Relaxed structures from a DFT study of the gas-phase oxidative addition Mo(CH2CHCHCH2)2 + H2O → MoH(CH2CHCHCH2)2(OH)

They can include metastable forms and fragments. Learned potentials proposed many of the starting structures.

A free molecule (8 C, 14 H, 1 Mo and 1 O atoms, singlet), relaxed in ωB97X-D3(BJ):
24
pbc="F F F"
Mo -0.352 0.237 0.17
C -0.206 -1.476 -1.209
H -1.25 -1.724 -1.434
H 0.416 -2.348 -0.988
C 0.413 -0.391 -1.904
H 1.468 -0.426 -2.182
C -0.288 0.819 -2.034
H 0.243 1.702 -2.395
C -1.618 0.902 -1.509
H -2.322 0.09 -1.727
H -2.076 1.896 -1.484
C 1.901 0.093 0.39
H 2.527 0.731 -0.24
H 2.224 -0.953 0.424
C 1.374 0.69 1.582
H 1.604 1.713 1.889
C 0.425 -0.073 2.293
H -0.166 0.396 3.083
C 0.07 -1.33 1.743
H -0.827 -1.813 2.141
H 0.841 -2.013 1.38
H 0.265 1.784 -0.001
O -1.967 0.537 1.235
H -2.699 0.959 0.778

The reactants' complex (8 C, 14 H, 1 Mo and 1 O atoms, triplet), relaxed in ωB97X-D3(BJ):
24
pbc="F F F"
Mo -0.085 0.054 0.097
C 0.823 -1.363 1.632
H 0.329 -2.239 2.066
H 1.812 -1.579 1.211
C 0.594 -0.106 2.275
H -0.147 -0.052 3.081
C 1.05 1.113 1.743
H 0.702 2.048 2.193
C 1.789 1.095 0.496
H 2.631 0.393 0.407
H 2.01 2.073 0.052
C -0.533 -1.458 -1.506
H -0.177 -2.49 -1.447
H -1.599 -1.37 -1.761
C 0.373 -0.486 -2.035
H 1.396 -0.762 -2.307
C 0.039 0.886 -1.988
H 0.815 1.613 -2.242
C -1.2 1.314 -1.414
H -2.118 0.778 -1.698
H -1.344 2.395 -1.309
O -2.153 -0.412 1.051
H -2.204 -1.376 0.982
H -2.803 -0.071 0.423
